* rocksalt hafnium mononitride, Rh at the Hf position (Rh_{Hf}), on 1 of 16 sublattice sites: LDA+U D(E) averaged from about 0.4 eV below to about 0.4 eV above E_F 0.405 states/eV per atom, net spin magnetization integrated over the cell 0.075 μ_B, largest local spin magnetic moment μ_spin 0.050 μ_B
* TiNb4WC4 (P-1), Hf at the Ti position (Hf_{Ti}), on 1 of 4 sublattice sites: OFR2 D(E) averaged from about 0.4 eV below to about 0.4 eV above E_F 0.417 states/eV per atom
* Zr2PtPdGa2 (Amm2): SG4 D(E) averaged from about 0.4 eV below to about 0.4 eV above E_F 0.605 states/eV per atom
* MgRh2Pt (P4/mmm), Pd at the Rh position (Pd_{Rh}), on 1 of 16 sublattice sites: MS1 D(E) averaged from about 0.4 eV below to about 0.4 eV above E_F 0.730 states/eV per atom
* BaMgPt2Zn (I-4m2), neutral Zn vacancy (V_{Zn}), 25-atom supercell: HSE06 D(E) averaged from about 0.4 eV below to about 0.4 eV above E_F 0.280 states/eV per atom
* YRuZn2 (I4/mmm), neutral Y-on-Zn antisite, 32-atom cell: PBEsol D(E) averaged from about 0.4 eV below to about 0.4 eV above E_F 0.404 states/eV per atom
* Be17Hf2 (R-3m), neutral Be vacancy (V_{Be}) (12-fold site), 38-atom supercell: EV93 D(E) averaged from about 0.4 eV below to about 0.4 eV above E_F 0.186 states/eV per atom
* Hf6PtSn (Pm-3): SCAN+rVV10 D(E) averaged from about 0.4 eV below to about 0.4 eV above E_F 0.884 states/eV per atom
* Fe2CoPd (P4/mmm), Rh at the Co position (Rh_{Co}) (14-fold site), dopant: Rh, 8.33%: PBEsol D(E) averaged from about 0.4 eV below to about 0.4 eV above E_F 0.860 states/eV per atom, DOS spin polarization near E_F -62.13 %, net spin magnetization integrated over the cell 91.47 μ_B, largest local spin magnetic moment μ_spin 3.005 μ_B
* Mg2Rh3Ge2 (R-3m), neutral Ge-on-Rh antisite (Ge_{Rh}) (14-fold site), 28-atom supercell: r²SCAN D(E) averaged from about 0.4 eV below to about 0.4 eV above E_F 0.307 states/eV per atom
* ScNbFeGe2 (C2/m): PBEsol (remark: doubtful: the average over energy may be far from the value at the Fermi level itself, and can even change the other way) D(E) averaged from about 0.4 eV below to about 0.4 eV above E_F 0.726 states/eV per atom
* W2TiVO8 (P2/m): PBEsol (remark: not the ground state) D(E) averaged from about 0.4 eV below to about 0.4 eV above E_F 0.505 states/eV per atom, DOS spin polarization near E_F 5.36 %, largest local spin magnetic moment μ_spin 1.275 μ_B
* barium hexafluororhodate(IV) (BaRhF6) (R-3m), Cl at the F position (Cl_{F}), on 1 of 18 sublattice sites: PBEsol D(E) averaged from about 0.4 eV below to about 0.4 eV above E_F 0.637 states/eV per atom, DOS spin polarization near E_F -51.58 %, net spin magnetization integrated over the cell 3 μ_B, largest local spin magnetic moment μ_spin 0.580 μ_B
* Ni5Cu7 (Pmm2): vdW-DF2 D(E) averaged from about 0.4 eV below to about 0.4 eV above E_F 1.014 states/eV per atom
* FeCoNi (Imm2): PBEsol D(E) averaged from about 0.4 eV below to about 0.4 eV above E_F 1.181 states/eV per atom, DOS spin polarization near E_F -47.84 %, largest local spin magnetic moment μ_spin 2.523 μ_B
* Fe2Zr3Si4 (C2/m): HSE06 D(E) averaged from about 0.4 eV below to about 0.4 eV above E_F 0.337 states/eV per atom